Computed values

We ran PBE+D3(BJ) on a substitutional lead impurity at the antimony site (Pb_{Sb}) (site 3 of 3) in BiSb₃Se₂Te₄ (Cm, no. 8) (1 of 9 replaced) and found that its a-axis length is 7.306 Å, its b lattice parameter is 4.211 Å, its lattice parameter c is 19.77 Å, its average nearest-neighbor distance at the 6-coordinate dopant site is 3.158 Å and its volumetric strain based on volume per atom is 0.260 %.

We ran r2SCAN meta-GGA on a substitutional molybdenum impurity at the zirconium site (Mo_{Zr}) in C15 V₂Zr (1 of 8 replaced) and found that its a-axis length is 7.293 Å, its average nearest-neighbor distance at the 16-coordinate dopant site is 2.999 Å and its volumetric strain based on volume per atom is -1.750 %.

When wurtzite ZnS (P63mc) is calculated with DFT (PBE), the a-axis length is 3.846 Å and the lattice parameter c is 6.308 Å. Measurements on ZnS (P63mc) find a = 3.814, c = 6.258 Å (wurtzite, 298 K).

When HfZrN2 (P4/mmm) is calculated with DFT (PBEsol), the a-axis length is 3.198 Å and the lattice parameter c is 4.523 Å.

When BiNb₆Sb (Pm-3, no. 200) is calculated with r2SCAN meta-GGA, the a-axis length is 5.315 Å.

When a substitutional manganese impurity at the silver site (Mn_{Ag}) in sylvanite (AgAuTe₄) (1 of 4 replaced) is calculated with DFT (PBEsol), the a-axis length is 8.842 Å, the b lattice parameter is 4.139 Å, the lattice parameter c is 10.21 Å, the average nearest-neighbor distance at the 6-coordinate dopant site is 2.643 Å and the volumetric strain based on volume per atom is -5.573 %.

When Ru3Ga4 (P-1) is calculated with DFT (PBEsol), the a-axis length is 4.067 Å, the b lattice parameter is 5.098 Å and the lattice parameter c is 6.165 Å.

We ran DFT (PBE) on Mo₂TiSi₆ (C222, no. 21) and found that its a-axis length is 4.703 Å, its b lattice parameter is 8.096 Å, its lattice parameter c is 6.492 Å, its density is 5.485 g/cm^3, its avg. NN distance rNN is 2.530 Å and its minimum atomic pair distance r_min is 2.513 Å.

When a substitutional aluminum impurity at the cobalt site (Al_{Co}) in delafossite CoPdO₂ (1 of 7 replaced) is calculated with DFT (PBE), the a-axis length is 2.861 Å, the lattice parameter c is 17.87 Å, the average nearest-neighbor distance at the 6-coordinate dopant site is 1.902 Å and the volumetric strain based on volume per atom is 0.108 %.

When HgGeSb₂Te₅ (P3m1, no. 156) is calculated with rev-vdW-DF2, the a-axis length is 4.333 Å and the lattice parameter c is 16.74 Å.

When a substitutional nitrogen impurity at the oxygen site (N_{O}) in Sr₆SiGeO₂ (Imm2, no. 44) (x_N = 25%) is calculated with DFT (PBEsol), the a-axis length is 7.109 Å, the b lattice parameter is 9.993 Å, the lattice parameter c is 7.140 Å, the average nearest-neighbor distance at the 6-coordinate dopant site is 2.509 Å and the volumetric strain based on volume per atom is 1.198 %.

When Al₃Co₃TaTi (P-4m2, no. 115) is calculated with DFT (PBEsol), the a-axis length is 3.712 Å and the lattice parameter c is 7.667 Å.

We ran DFT-LDA on SnZrS₄ (Imma, no. 74) and found that its a-axis length is 7.192 Å, its b lattice parameter is 7.201 Å and its lattice parameter c is 10.29 Å.

When IrPd (R-3m, no. 166) is calculated with DFT (PBEsol), the a-axis length is 2.725 Å, the lattice parameter c is 26.62 Å, the density is 17.38 g/cm^3, the avg. NN distance rNN is 2.690 Å and the minimum atomic pair distance r_min is 2.656 Å.

When disilver sulfide (Cmcm, no. 63) is calculated with DFT (PBEsol), the a-axis length is 4.646 Å, the b lattice parameter is 6.950 Å, the lattice parameter c is 7.205 Å, the density is 7.075 g/cm^3, the avg. NN distance rNN is 2.417 Å and the minimum atomic pair distance r_min is 2.390 Å. In experiments on Ag2S (acanthite (Ag2S III, monoclinic), P21/c), the density is 7.248 g/cm³ (298 K, X-ray diffraction).

We ran DFT (PBEsol) on ZnCd₃Te₄ (Cm, no. 8) and found that its a-axis length is 16.68 Å, its b lattice parameter is 4.494 Å, its lattice parameter c is 7.779 Å, its density is 5.871 g/cm^3, its avg. NN distance rNN is 2.715 Å and its lattice parameter β (conventional cell) is 117.7 °.